According to r2SCAN+rVV10, a single W adatom on the Ta_0.75Au_0.25 top layer of Ta(110) (remark: the added element's arrangement is assumed) has a shortest adatom–Ta bond length at the global-minimum site of 2.46 Å, a vertical distance above the outermost atom of the clean surface, at the minimum-energy site of 1.44 Å, a Bader charge at the preferred adsorption site of -0.38 e and a Hirshfeld spin moment (absolute value) of the adsorbed atom at its global-minimum adsorption site of 0.00 μ_B.

At the r2SCAN+rVV10 level, a Pt monomer on bare TaC(100) shows a nearest Ta neighbor distance in the transition-state geometry of the most favorable hop of 2.57 Å, an adatom z coordinate at the saddle point of the easiest hop, with the clean surface's topmost atom at z = 0 of 1.94 Å, a net atomic charge from Bader analysis at the saddle of the easiest hop of -0.68 e and an unsigned Hirshfeld spin moment of the adatom in the transition state for the easiest hop of 0.00 μ_B.